Ba$_3$P$_2$H$_2$ (space group #156) by r²SCAN+rVV10 → net magnetic moment μ 0.0 μB/atom
LiTi2S4 (space group P-3m1) by vdW-DF-cx → sliding energy barrier 3.97 meV/Å², sliding barrier ΔE$_{slide}$ (larger value if there are two inequivalent gaps) 3.97 meV/Å²
SrCaZnF$_6$ (space group #63) by DFT (r2SCAN) → formation enthalpy -3.6 eV per atom
YPd2Si (space group Pnma), (110) surface by DFT (r2SCAN) → surface energy γ 1.4 J/m²
GaN: the GaN(10−10) surface with 1 Ga and 4 H added, structure 9ca1e5 by PBEsol → energy relative to the starting structure -2.29 eV
HgCl$_2$ (mercury dichloride) (space group #164), (01-13) face by rev-vdW-DF2 (remark: perhaps lowered by a distortion) → surface energy γ 0.2 J/m²
Sc–V$_O$ pair (threefold O site) in polar-phase HfO$_2$ for Δμ(O) = −3.8 eV by r²SCAN (Freysoldt) → structural relaxation energy associated with the first electron 1.00 eV, E$_{opt}$ of the first trapped electron 2.86 eV, binding energy E$_b$ 0.860 eV
NaLiS (space group #129) by r²SCAN+U ΔSCF (by force constants at a structure that a learned potential relaxed and DFT didn't) → full width at half maximum of Eu2+ emission (300 K) 192 meV
WIr$_2$ (space group #63) by DFT-LDA → ρ 22.11 g/cm3, electronic DOS g(E$_F$) 0.61 per eV per atom
CdAl$_2$Te$_4$ (space group #156) by vdW-DF3-opt2 → ρ 5.08 g/cm3, E$_{hull}$ (compound itself excluded from the hull) 93 meV per atom; vs experiment: CdAl2Te4 (defect chalcopyrite, I-4): density = 5.1 g/cm³ (structure uncertain)
Li$_2$TiTeO$_6$ (space group #34) by r²SCAN+rVV10 → net magnetic moment μ 0.0 μB/atom
InSb structure under an imposed strain of −2% by HSE with spin-orbit coupling, exact exchange interpolated by composition → intervalley separation from Γ to the lowest X or L valley 0.604 eV